Crystal & Space group & System & experimental value & Theory & Result \\
\hline
Ca$_3$Co$_8$Ge$_8$Na$_2$ & I4/mmm, no. 139 & - & - & r²SCAN+rVV10 & G 53 GPa; elastic modulus (E) 131 GPa \\
gallium germanium telluride (GaGeTe) & R$\bar{3}$m, no. 166 & - & - & r²SCAN+D4 & formation energy per atom -0.28 eV atom⁻¹ \\
C$_2$CeN$_2$Zr$_3$ & P2$_1$/m, no. 11 & - & - & r²SCAN, for its lowest face & surface energy 0.89 J m⁻²; work function Φ 1.78 eV \\
LaAl4C3N & Cm & - & - & DFT (r2SCAN) & mean atomic volume 12.5 Å3/atom \\
AlGeRu$_2$Si & P4/mmm, no. 123 & - & - & DFT (r2SCAN) & crystallographic density D$_x$ 7.61 g cm⁻³; E$_{hull}$ (compound itself excluded from the hull) 58 meV atom⁻¹; atomization energy per atom 5.50 eV atom⁻¹; DOS(E$_F$) 0.31 per eV per atom \\
CrInMnS$_4$ & Imma, no. 74 & - & - & DFT (r2SCAN) & formation energy per atom -0.98 eV atom⁻¹ \\
Ba$_3$Cu$_2$F$_3$NaSe$_3$ & Pmmn, no. 59 & (012) surface & - & DFT (r2SCAN) & VBM depth below vacuum 3.40 eV \\
Ag2In2SeS3 & C2 & - & - & r²SCAN+rVV10 & donor level depth E$_C$ − E$_D$ (hydrogenic model) 16.1 meV; a$_B$* of a hydrogen-like donor 44.5 Å; static dielectric constant for point-charge screening 10.0 \\
NiY$_2$ & P3m1, no. 156 & (0001) surface & - & DFT (r2SCAN) & E$_{surf}$ 1.00 J m⁻² \\
rutile (titania) & - & - & band gap = 3.0 eV (rutile, direct) & r²SCANh & calculated band gap 3.10 eV \\
Mg$_3$S$_4$V & P$\bar{3}$m1, no. 164 & - & - & r²SCAN+rVV10 & formation energy per atom -1.57 eV atom⁻¹ \\
O$_6$RhWY & Pna2$_1$, no. 33 & (310) surface, on: cation & - & DFT (r2SCAN) & H$_2$O adsorption energy at a metal or metalloid cation site -1.67 eV; NH$_3$ adsorption energy at a metal or metalloid cation site -2.22 eV; ΔΔE_ads(H$_2$O − NH$_3$) at a metal/metalloid ion site 0.55 eV \\